According to DFT-r2SCAN, scandium tin telluride (Sc4SnTe3) (Pm-3m) has a compression modulus of 68 GPa.